With PW91, we obtain for Si₉Ge₃N₁₆ in P1, #1 (remark: doubtful: it includes the strain energy of another functional's geometry) a ΔH_f of -0.9 eV per atom. Calculations on a freestanding sheet of ReSTe in R3m, #160 (1 layer thick) with r2SCAN+rVV10+SOC yield a ΔH_f of 0.0 eV per atom. With PBEsol, we obtain for La3Ag2Au2Sn4 in Imm2 a ΔH_f of -0.7 eV per atom. Calculations on Fe₃NiP₂ in Pmn2₁, #31 with WC (remark: doubtful: it includes the strain energy of another functional's geometry) yield a ΔH_f of -0.5 eV per atom. Calculations on Cs₂Ga₂Te₃S in P1, #1 with PBE yield a ΔH_f of -0.8 eV per atom. Calculations on SnSb2S2Te2 in R-3m with PET-OMat-S (machine-learned potential) yield a ΔH_f of -0.1 eV per atom. Calculations on WMoSe2Te2 in Pm with optB88-vdW (remark: doubtful: it includes the strain energy of another functional's geometry) yield a ΔH_f of -0.3 eV per atom. Calculations on Pd₂GeSi in Pmc2₁, #26 with PBE+rVV10L (remark: doubtful: it includes the strain energy of another functional's geometry) yield a ΔH_f of -0.5 eV per atom.